{"compound": "La₂AlSi₂", "space_group": "Immm", "method": "DFT-LDA", "E_f [eV/atom]": -0.65}
{"compound": "BeCdSn₂As₄", "space_group": "I-42m", "method": "hybrid DFT (HSE06)", "E_f [eV/atom]": -0.22}
{"compound": "Ge₂Zn₃O₅", "space_group": "Cm", "method": "BEEF-vdW", "E_f [eV/atom]": -1.26}
{"compound": "PtAl₄Sn", "space_group": "P4/mmm", "method": "PET-OMat-S (machine-learned potential)", "E_f [eV/atom]": -0.36}
{"compound": "Sr₂Pd", "space_group": "I4/mmm", "method": "SevenNet-l3i5 (machine-learned potential)", "E_f [eV/atom]": -0.47}
{"compound": "Sc₂BaSnO₆", "space_group": "R3", "method": "LAK", "remark": "doubtful: it includes the strain energy of another functional's geometry", "E_f [eV/atom]": -3.11}
{"compound": "Sr2PbSnO", "space_group": "P4/mmm", "method": "hybrid DFT (HSE06)", "E_f [eV/atom]": -1.18}
{"compound": "ScZr₂", "space_group": "I4/mmm", "method": "DFT-LDA", "remark": "doubtful: it includes the strain energy of another functional's geometry", "E_f [eV/atom]": 0.07}
{"compound": "Al₂In₂PAsSb₂", "space_group": "Cm", "method": "hybrid DFT (HSE06)", "E_f [eV/atom]": -0.32}
{"compound": "CoAl₃", "space_group": "Cmcm", "method": "hybrid DFT (HSE06)", "remark": "doubtful: it includes the strain energy of another functional's geometry", "E_f [eV/atom]": -0.11, "lab value": "CoAl3 (phase not stated): formation enthalpy -36.4 kcal/mol (298 K)"}
{"compound": "PdNiAgIn₂", "space_group": "P3m1", "method": "MACE-MPA-0 (machine-learned potential)", "E_f [eV/atom]": -0.22}
{"compound": "SrIn₄", "space_group": "I4/mmm", "method": "DFT (r2SCAN)", "E_f [eV/atom]": -0.41}
{"compound": "BiSb3P4S4", "space_group": "P1", "method": "rVV10", "E_f [eV/atom]": -0.10}
{"compound": "YScSb2O8", "space_group": "I-4m2", "method": "hybrid DFT (HSE06)", "E_f [eV/atom]": -2.21}
{"compound": "GaAl4N2Sb3", "space_group": "I-4m2", "method": "SG4", "E_f [eV/atom]": -0.13}
{"compound": "Ni3Cu2Ge", "space_group": "Cmmm", "method": "DFT (r2SCAN)", "E_f [eV/atom]": -0.11}